| Formula | Space group | System | Method | Remark | Result | observed |
|---|---|---|---|---|---|---|
| LaBiAl2O6 | No. 123 | - | SevenNet-0 (machine-learned potential) | - | c44 121.5 GPa | - |
| t-zirconium oxide | - | ε = +1.6% along [100], all other strain components zero | GGA-PBEsol | - | calculated VBM–CBM gap 3.84 eV | unstrained ZrO2 (tetragonal, P42/nmc): band gap 5.8 eV |
| MgZn2Te3 | No. 115 | [100], [001] shear strain component = +4.5% | GGA-PBE | - | electron effective mass m* 0.12 m_e | - |
| ReWTe4 | No. 187 | - | DFT-LDA | - | D(E) averaged from about 0.2 eV below to about 0.2 eV above EF 0.571 states/eV per atom | - |
| WMoTe4 | P-6m2 | +4.5% biaxial strain in the (0001) plane, other dimensions held | rev-vdW-DF2 | - | electron effective mass m* 0.70 m_e | - |
| TiSiC2 | P3m1 | - | GGA-PBEsol | doubtful | electron effective mass m* 0.77 m_e | - |
| titanium orthosilicate | No. 216 | in the unit cell of GeSiO4 | GGA-PBEsol | doubtful | bulk modulus B0 162 GPa | - |
| RuNiAl2 | No. 123 | under biaxial strain of +2% in the (110) plane | GGA-PBEsol | - | lattice strain perpendicular to the (110) planes -1.176 % | - |
| Ca2SmFe6Zn9 | No. 191 | - | GGA-PBE | - | unit cell dimension a 8.968 Å; c 4.317 Å | - |
| HfGeSi2N4O2 | No. 1 | - | LAK | - | orientationally averaged effective hole mass (harmonic average) 2.660 m_e | - |
| Si3As4 | No. 159 | under biaxial strain of -1.2% in the (0001) plane | GGA-PBEsol | without LO-TO splitting | maximum zone-center phonon frequency (no LO-TO splitting) 421 cm-1 | - |
| TaNbCo4 | No. 187 | under biaxial strain of -2.4% in the (0001) plane | GGA-PBEsol | doubtful | D(E) averaged from about 0.4 eV below to about 0.4 eV above EF 1.400 states/eV per atom; largest on-site spin moment 0.051 μ_B; elastic strain energy 21.69 meV per atom; average in-plane stress (tensile positive) -12.11 GPa | - |